crystal; space group; system; functional; ionisation energy [eV]
ordered AlAs0.2Sb0.8; Imm2; (100) face, 4.3 Å film; r²SCAN; 5.5
Br2 Cl2 Cu1 Rb2; Cmce; (110) face, 9.8 Å film; GGA-PBEsol; 5.5
Ga2 Ge1 O5; Cmcm; (001) face, 14.4 Å film; HISS; 8.5
BaNCOI; Pnma; (001) surface, 17.7 Å film; HSE; 6.4
Au1 Bi1 Sr2; Fm-3m; (110) face, 11.1 Å film; HSE; 3.3
K1 N2 Ta1; I-42d; (110) face, 4.1 Å film; GGA-PBEsol; 3.7
HfS; I41md; (110) surface, 17.9 Å film; HSE; 3.0
Cl6 Ir1 Mn1; C2; isolated sheet, 1 layer; LDA; 6.3
Cd1 Pb2 Se4 Sn1; R3m; (11-20) face, 8.4 Å film; LDA; 4.9
Br6 Mg2 V1; C2/m; isolated sheet, 1 layer; rev-vdW-DF2; 4.9
Br1 F6 Rb1; R-3m; (11-20) face, 11.7 Å film; HSE; 8.9
ordered CuIn0.5Al0.5Te2; I-42m; (100) face, 12.2 Å film; GGA-PBEsol; 4.5
beta-NaN3; -; (10-10) face, 7.4 Å film; LDA; 4.3
ordered PbSe0.4Te0.6; I4/mmm; (100) face, 4.5 Å film; LDA; 4.9
MgHfPt2Bi2; I-42d; (110) surface, 4.6 Å film; HSE; 4.1
S2 Sc2 Se1; Immm; (100) face, 3.7 Å film; HSE12s; 6.2
ZnWO4; P21/c; (001) surface, 7.7 Å film; HISS; 8.9
Al1 Ba1 Ga1 Te4; -; thin film exposing the (100) face, about 8 Å thick (on the ordered crystal's own axes), with Se for the outermost Te; LDA; 5.7
ordered CaSe0.8Te0.2; I4/m; (001) face, 6.0 Å film; r²SCAN; 5.1
Ag1 Ba2 Li1 P2; P-6m2; (11-20) face, 6.7 Å film; GGA-PBEsol; 2.9
MgGeO3; P21/m; sheet, 2 layers; LDA; 8.2
Hf1 Se3 Tl2; P21/m; (010) face, 5.9 Å film; HISS; 5.9
CdHg2ZnS4; P3m1; (11-20) surface, 10.1 Å film; r2SCAN+rVV10; 6.0
Br4 In1 K3; I4/mmm; (100) face, 9.8 Å film; r²SCAN; 4.7